Relaxed structures from a DFT study of these cases:
- a Ge dangling bond (backed by two Si and one Ge) with added Cl near the interface of SiO2 on relaxed Si0.5Ge0.5(001)
- a Ge dangling bond (backed by two Si and one Ge) near the interface of SiO2 on relaxed Si0.5Ge0.5(001)

They can include metastable forms and reference structures, such as a clean host or a free molecule. Learned potentials proposed many of the starting structures, and made any amorphous part.

A periodic cell (ClGe47H3O72Si89), relaxed in r2SCAN:
212
Lattice="11.1006 0 0 0 11.1006 0 0.0499 0.6202 30.3851" pbc="T T T"
O 10.424 5.561 0.128
O 10.952 0.385 0.315
O 5.373 9.196 0.392
O 3.533 10.969 0.435
Ge 6.634 1.175 0.513
Ge 1.674 7.341 0.475
Si 4.691 4.791 0.693
Si 6.614 6.308 0.722
Si 0.967 1.487 0.8
Si 9.928 10.296 0.8
Si 9.518 4.461 0.908
Si 5.851 8.315 1.695
Si 2.712 0.333 1.814
Ge 5.623 2.947 1.913
Si 2.847 5.759 1.866
Ge 0.101 8.589 1.922
Si 8.228 0.183 2.037
Ge 10.977 3.053 2.103
Si 8.187 5.666 2.318
Ge 4.228 7.204 3.217
Ge 4.119 1.608 3.284
Si 1.453 4.408 3.298
Ge 9.722 7.199 3.342
Si 6.973 9.762 3.288
Si 1.527 9.917 3.296
Ge 9.59 1.593 3.452
Si 6.926 4.189 3.547
Ge 5.527 0.101 4.635
Ge 0.031 0.149 4.692
Si 2.781 3.02 4.698
Ge 0.027 5.742 4.708
Ge 5.501 5.704 4.731
Si 2.853 8.554 4.689
Si 8.362 8.55 4.757
Si 8.319 2.943 4.919
Ge 6.922 1.484 6.148
Ge 1.422 1.601 6.084
Si 4.103 4.362 6.136
Si 9.727 4.377 6.148
Ge 6.981 7.109 6.1
Ge 1.452 7.153 6.085
Si 4.15 9.908 6.108
Si 9.716 9.911 6.127
Si 2.782 0.181 7.476
Ge 0.028 3.003 7.514
Ge 5.539 2.981 7.499
Si 2.752 5.723 7.508
Si 8.338 5.719 7.509
Ge 0.03 8.551 7.505
Ge 5.57 8.553 7.486
Si 8.335 11.235 7.524
Ge 4.126 1.581 8.902
Ge 9.695 1.575 8.885
Si 6.979 4.343 8.883
Si 1.412 4.369 8.911
Ge 4.137 7.136 8.868
Ge 9.686 7.136 8.897
Si 1.429 9.936 8.883
Si 6.964 9.902 8.905
Si 2.794 8.573 10.249
Si 2.779 3.01 10.277
Si 8.348 2.989 10.27
Ge 5.551 5.713 10.253
Ge 11.083 5.706 10.297
Si 8.303 8.544 10.273
Ge 5.57 11.288 10.301
Ge 11.111 11.274 10.298
Ge 1.41 7.17 11.621
Si 9.645 9.913 11.641
Ge 1.433 1.619 11.689
Ge 7.002 1.621 11.706
Si 9.679 4.324 11.692
Si 4.141 4.366 11.652
Ge 6.942 7.134 11.668
Si 4.151 9.913 11.66
Si 8.279 5.684 13.027
Si 2.781 5.763 12.986
Ge 11.019 8.523 12.992
Si 2.813 11.286 13.033
Ge 0.028 3.022 13.118
Ge 5.581 3.074 13.078
Ge 5.535 8.557 13.08
Si 8.358 11.28 13.089
Si 1.334 9.93 14.276
Ge 4.235 1.578 14.438
Si 1.467 4.465 14.424
Ge 9.662 7.018 14.407
Ge 9.715 1.596 14.522
Si 6.908 4.487 14.54
Ge 4.074 7.136 14.453
Si 7.002 9.879 14.452
Si 2.945 3.156 15.704
Si 2.545 8.509 15.669
Si 8.293 3.05 15.809
Si 8.341 8.459 15.787
Ge 0.027 5.73 15.913
Ge 11.12 11.167 15.864
Ge 5.693 11.26 15.898
Ge 5.519 5.94 16
O 1.93 2.37 16.735
Ge 3.564 10.333 16.781
Si 10.143 9.344 16.964
Si 0.785 7.703 17.072
Si 7.151 1.584 17.209
Si 1.803 0.829 17.308
Ge 9.799 4.164 17.306
Si 4.284 4.332 17.252
Si 6.941 7.375 17.332
H 10.745 3.079 17.817
O 8.384 0.913 18.097
O 7.608 6.215 18.25
Si 5.463 2.622 18.429
O 3.201 4.962 18.358
O 6.415 8.509 18.412
O 9.795 9.8 18.515
O 4.272 1.533 18.711
O 0.969 7.501 18.702
Cl 3.154 9.447 18.786
Si 8.761 5.419 19.054
Si 8.954 10.99 19.218
Si 2.791 1.398 19.395
Si 2.315 4.448 19.621
O 0.83 5.069 19.583
O 2.148 2.864 19.656
O 9.79 6.515 19.675
Si 0.296 6.575 19.837
O 6.028 3.023 19.896
Si 6.637 9.097 19.915
O 7.662 10.338 19.934
O 9.94 0.651 20.277
O 8.064 4.635 20.293
O 5.265 9.645 20.57
O 3.074 0.823 20.88
Si 6.636 4.145 20.874
O 5.572 5.36 20.906
O 7.165 7.931 20.932
O 2.988 4.927 21.007
O 3.919 7.386 21.103
O 0.683 7.088 21.315
Si 4.18 5.853 21.549
Si 4.375 8.838 21.664
Si 10.423 11.357 21.785
O 9.824 9.874 21.994
O 3.08 9.655 22.149
O 0.911 11.271 22.077
Si 2.522 11.179 22.191
O 6.834 3.454 22.306
Si 6.885 7.855 22.532
O 9.788 1.28 22.849
Si 0.553 6.881 22.909
O 5.444 8.538 22.869
O 6.914 6.331 23.049
O 4.196 5.724 23.165
O 11.009 5.453 23.293
O 8.026 8.596 23.364
Si 9.542 9.085 23.366
O 10.663 7.966 23.547
O 3.074 0.702 23.581
O 1.985 7.027 23.623
Si 6.538 3.017 23.828
O 5.122 2.275 23.963
Si 9.249 1.958 24.208
O 9.692 3.484 24.168
O 7.638 1.919 24.268
Si 3.219 6.281 24.335
Si 10.099 4.974 24.539
Si 7.188 5.868 24.581
O 9.621 10.045 24.626
Si 3.993 1.404 24.713
O 6.612 4.361 24.748
O 8.786 5.882 24.776
O 2.744 5.026 25.219
O 3.954 7.354 25.285
O 3.064 2.44 25.526
O 9.825 1.289 25.567
O 6.524 6.937 25.61
O 4.643 11.479 25.804
O 10.92 5.017 25.922
Si 10.169 10.843 25.874
O 0.671 10.653 26.03
Si 3.145 3.868 26.258
Si 5.184 7.544 26.316
O 5.249 9.104 26.758
O 4.591 4.142 26.927
Si 4.488 10.501 27.101
O 9.471 10.257 27.215
O 2.904 10.251 27.334
Si 1.444 10.896 27.436
O 2.136 3.86 27.496
Si 10.619 5.005 27.502
O 1.395 1.371 27.735
O 4.948 6.662 27.655
O 9.11 5.519 27.817
O 10.807 3.496 28.103
Si 5.144 5.112 28.093
O 0.566 6.038 28.195
Si 1.19 2.854 28.306
O 6.696 4.686 28.253
O 5.015 11.142 28.517
Si 10.142 9.697 28.576
O 0.608 10.15 28.605
O 10.182 8.097 28.73
Si 7.969 5.378 28.952
Si 0.149 7.05 29.391
O 4.397 4.946 29.522
O 7.441 6.784 29.619
H 7.407 2.312 29.663
O 9.315 10.326 29.809
O 1.608 2.856 29.859
O 8.573 4.435 30.144
Si 5.046 11.27 30.158
H 2.755 8.96 30.341
